DFT results

formula, symmetry, system, functional, remark, result
RbIrS₂, "R3̄m, rhombohedral", -, r²SCAN+D3(BJ)-ATM, -, directional harmonic mean hole mass ⟨1/mh*⟩⁻¹ 0.843 m_0
ordered MgS₀.₂Se₀.₈, "Immm, orthorhombic", -, PBEsol+D3(BJ), -, directional harmonic mean hole mass ⟨1/mh*⟩⁻¹ 0.632 m_0
KLi₅F₆, "C2/m, monoclinic", -, r2SCAN meta-GGA, doubtful, directional harmonic mean hole mass ⟨1/mh*⟩⁻¹ 2.753 m_0
GeTl₂Se₂O₈, "R3̄m, rhombohedral", -, r2SCAN meta-GGA, -, directional harmonic mean hole mass ⟨1/mh*⟩⁻¹ 2.260 m_0
Ca3MgC4N8, R-3m, -, GGA-PBEsol, -, directional harmonic mean hole mass ⟨1/mh*⟩⁻¹ 0.881 m_0; arithmetic mean of the Voigt and Reuss shear moduli 21.49 GPa; VRH Young's modulus 59.16 GPa; C11 111.2 GPa; C12 39.84 GPa; C13 57.89 GPa
Ba₂InAlO₅, "Imma, orthorhombic", -, GGA-PBEsol, doubtful, directional harmonic mean hole mass ⟨1/mh*⟩⁻¹ 0.691 m_0
KRbH2F4, I422, -, mBJ, doubtful, directional harmonic mean hole mass ⟨1/mh*⟩⁻¹ 7.779 m_0
ordered In₀.₇₅Ga₀.₂₅Se₀.₅S₀.₅, "Cm, monoclinic", -, DFT-LDA, -, directional harmonic mean hole mass ⟨1/mh*⟩⁻¹ 0.311 m_0; arithmetic mean of the Voigt and Reuss shear moduli 20.32 GPa; VRH Young's modulus 51.43 GPa; VRH Poisson's ratio 0.265
CdAsO2Cl, P21/m, -, PBEsol+D3(BJ), -, directional harmonic mean hole mass ⟨1/mh*⟩⁻¹ 1.445 m_0
AgCuZnTiSe₄, "I4̄, tetragonal", -, r2SCAN meta-GGA, -, directional harmonic mean hole mass ⟨1/mh*⟩⁻¹ 0.949 m_0
NaAgGa2O4, R-3m, 1 + 1 superlattice, GGA-PBEsol, doubtful: the gap is so narrow that the bands may be inverted, directional harmonic mean hole mass ⟨1/mh*⟩⁻¹ 2.553 m_0
SbTaO₄, "I4₁/a, tetragonal", -, DFT-LDA, -, directional harmonic mean hole mass ⟨1/mh*⟩⁻¹ 1.046 m_0